Task: estimate the r2SCAN meta-GGA result for an O-vacancy defect with 2 added F near the interface of amorphous SiO$_2$ on amorphous InGaZnO$_4$, model 2 (distance from interface 1 into the amorphous SiO$_2$: 0.4 Å) (remark: one site in one model; shallow levels aren't counted).
Answer: charge state stable throughout the band gap of amorphous InGaZnO$_4$ 0.00 e

Task: estimate the r2SCAN meta-GGA result for vacant O site near the boundary between non-crystalline Al$_2$O$_3$ and non-crystalline InGaZnO$_4$ (5.1 Å from interface 1 in a-InGaZnO$_4$, coordinated by 2 Ga and 2 Zn) (remark: one site in one model; shallow levels aren't counted; includes a wider rearrangement of the stack; a lower structure may be missing).
Answer: charge state stable throughout the band gap of amorphous InGaZnO$_4$ 2 e

Q: What does r2SCAN meta-GGA give for an O vacancy with added F near the interface of amorphous HfO2 on amorphous InGaZnO4 (1.0 Å into the amorphous InGaZnO4 from interface 1) (remark: one site in one model; shallow levels aren't counted; includes a wider rearrangement of the stack)?
A: The charge state stable throughout the band gap of amorphous InGaZnO$_4$ is 1 e.